According to SevenNet-l3i5 (machine-learned potential), TaVCo2Ni2Si6 in Pm (2/2 SL) has a formation energy per atom of -0.4 eV/atom.